α-cristobalite SiO2(101) with a single-silanol density of 4.9 nm⁻², reaction Zn-O-H* + Zr(NMe2)4 → Zn-O-Zr(NMe2)3* + HNMe2 (next cycle's ligand exchange; following O-H* + ZnMe2 → O-ZnMe* + CH4 and then O-ZnMe* + H2O → O-Zn(OH)* + CH4; the grafted Zn is bonded to one O and one OH of the surface), simulation box cross-sectional area: 1.63 nm2
functional: HSE06-D3(BJ)//r2SCAN+rVV10
remark: not checked against measurements
adsorption energy before reaction (negative if bound): -1.89 eV
reaction energy (from the separated reactants to the separated products): -1.60 eV
reaction energy (from the separated reactants to the adsorbed products, before desorption): -2.84 eV
desorption energy of the gaseous product: 1.24 eV

Si(100)-(2×1), with one F on each dimer atom, etch step (*Si)2(*SiF)SiF + CF2(g) → (*Si)(*SiF)SiF-CF2-*Si (CF2 inserting into the Si-Si back bond), 1.18 nm² cell
functional: HSE06-D3(BJ)//r2SCAN+rVV10
remark: not checked against measurements
adsorption energy before reaction (negative if bound): -0.24 eV
reaction energy (from the separated reactants to the product): -1.63 eV

hydrogen-passivated germanium (001) surface with 2×1 periodicity, reaction Si2H6(g) + H* → Si2H5* + H2(g) (exchange with a surface group; the molecule's Si atom gives one of its own H atoms to the leaving group, and takes the surface's) at a surface Ge atom, slab model with a 2.56 nm² lateral cell
functional: rev-vdW-DF2//r2SCAN+rVV10
remark: not checked against measurements
adsorption energy before reaction (negative if bound): -0.34 eV
reaction energy (from the separated reactants to the separated products): -0.49 eV
reaction energy (from the separated reactants to the adsorbed products, before desorption): -0.53 eV
desorption energy of the gaseous product: 0.05 eV

β-Si3N4(0001) bearing 6.0 NH2 groups and 6.0 NH groups per nm², reaction N-SiH2(NEt2)* + NH2 → N-SiH2(NH2)* + NEt2 (ligand's substitution by a radical; following N-H* + SiH2(NEt2)2 → N-SiH2(NEt2)* + HNEt2; the grafted Si is bonded to one NH of the surface), slab model with a 1.50 nm² lateral cell
functional: RPBE//r2SCAN+rVV10
remark: not checked against measurements; the surface has already gained unpaired spins
adsorption energy before reaction (negative if bound): 0.00 eV

amorphous Al2O3 (7.2 F nm⁻²), ligand transfer F* + Zn(C2H5)2 → C2H5* + ZnF(C2H5), which hands C2H5 to a top Al atom (originally bonded to 2 O and 2 F), periodic surface cell, 1.11 nm² in area
functional: r2SCAN+rVV10
remark: not checked against measurements; one patch of a glass that a learned potential made; the surface is metastable, as it has a lower form
adsorption energy before reaction (negative if bound): -0.83 eV
reaction energy (from the separated reactants to the separated products): 0.66 eV
reaction energy (from the separated reactants to the adsorbed products, before desorption): -0.55 eV
desorption energy of the gaseous product: 1.21 eV

hydroxylated monoclinic-phase ZrO2 (001), bridging OH site density 7.5 per nm², reaction O-H* + Ta(NtBu)(NEt2)3 → O-Ta(NtBu)(NEt2)2* + HNEt2 (first ligand exchange), slab model with a 1.07 nm² lateral cell
functional: HSE06-D3(BJ)//r2SCAN+rVV10
remark: not checked against measurements
adsorption energy before reaction (negative if bound): -1.88 eV
reaction energy (from the separated reactants to the separated products): -1.29 eV
reaction energy (from the separated reactants to the separated products, at the best site found): -2.78 eV
reaction energy (from the separated reactants to the adsorbed products, before desorption): -2.06 eV
desorption energy of the gaseous product: 0.77 eV